Calculated properties

With HSE06+D3(BJ), we obtain for a neutral missing germanium atom in trigonal LaGeI (P-3m1, #164) (24-atom simulation cell) (remark: doubtful) a near-Fermi-level density of states (DOS, window half-width ≈ 0.4 eV) of 0.230 states/eV per atom.

Calculations on platinum substituting for gold in tetragonal Ga6AuY (P4/mmm, #123) (substitution level 1/4) with DFT-PBEsol yield a near-Fermi-level density of states (DOS, window half-width ≈ 0.4 eV) of 0.277 states/eV per atom.